At the PBE+U level, orthorhombic BaV2O6·H2O (P212121) shows a formation energy of -2.35 eV per atom.

According to r²SCAN, rhombohedral CuCrO2 (cuprous chromite) (R-3m) has a bulk modulus of 175 GPa. Measurements on CuCrO2 (R-3m) find a bulk modulus of 156 GPa (delafossite, rhombohedral, powder, high-pressure XRD).